Computed values

Compound & Symmetry & Method & Bulk modulus [GPa] \\
\hline
HfGa7 & Fm-3m & r2SCAN & 82 \\
CaAu2In & P63/mmc, hexagonal & r2SCAN & 77 \\